{"formula": "hexagonal CsTa2Se4", "sg": "P-6m2", "xc": "DFT (PBE)", "total magnetic moment per atom [μB/atom]": 0.00}
{"formula": "(Be, In)-codoped GaN (10^15.7 and 10^19 cm⁻³, respectively) grown at 700 °C, an anion share of 1 and a hydrogen partial pressure of 10^0 bar", "xc": "VASP (PBEsol with hybrid band edges)", "remark": "hydrogen from H2 or its compound with the anion, whichever gives it the lower chemical potential", "acceptor level measured from the valence-band edge [eV]": 0.406}
{"formula": "tetragonal RbPt2Ge2(001) surface", "sg": "I4/mmm", "xc": "DFT (PBE)", "work function Φ [eV]": 1.12}
{"formula": "phi-AgIn2(101) surface", "sg": "I4/mcm", "xc": "DFT (PBE)", "work function Φ [eV]": 4.01}
{"formula": "threefold-coordinated oxygen vacancy adjacent to La in HfO2 at Δμ(O) = −2 eV", "xc": "VASP (PBEsol, Makov-Payne)", "first-electron thermal trap depth below the CBM [eV]": 1.32, "first-electron lattice relaxation energy E_rel [eV]": 0.913, "E_binding [eV]": 1.05}
{"formula": "orthorhombic ThRuSi2", "sg": "Cmcm", "xc": "DFT (r2SCAN)", "mass per unit volume [g/cc]": 8.75, "decomposition energy ΔEd (compound minus competing phases) [meV per atom]": -22, "E_coh per atom [eV per atom]": 6.29, "electronic DOS g(EF) [per eV per atom]": 0.34}
{"formula": "orthorhombic LiSrCuSe2", "sg": "Pnma", "xc": "r2SCAN+rVV10", "mass per unit volume [g/cc]": 5.06, "decomposition energy ΔEd (compound minus competing phases) [meV per atom]": 38, "E_coh per atom [eV per atom]": 4.01}
{"formula": "TaSe2I2", "sg": "P-1", "xc": "HSE06+D3", "total magnetic moment per atom [μB/atom]": 0.00}
{"formula": "Si-terminated (111) surface of +3%-strained 3C-SiC with Br, CN and I each occupying one third of the sites", "xc": "Our DFT code (r2SCAN)", "IP [eV]": 7.43, "electron affinity χs [eV]": 5.92}
{"formula": "orthorhombic NaVO2(OH)2", "sg": "Fdd2", "case": "compare: mixture", "xc": "RPBE", "V_RPBE [Å3/atom]": 12.81, "RPBE enthalpy of formation ΔHf at 0 K [eV per atom]": -1.707}
{"formula": "Na5GdO4", "sg": "Pmmn", "xc": "DFT (r2SCAN)", "remark": "the magnetic order is undecided", "total magnetic moment per atom [μB/atom]": 0.70}
{"formula": "isolated Cd atom in bulk Ag subjected to +0.4 GPa at 550 °C", "xc": "PBEsol barriers and modes in the five-frequency model", "remark": "positive pressure is hydrostatic tension", "base-10 logarithm of the solute diffusivity D in cm²/s": -12.07}